DD-RSH-CAM run on tungstenite (WS2) in P63/mmc, interstitial Au (Au_i) finished: distance between Au and its nearest neighbor S in the +1 charge state = 2.20 Å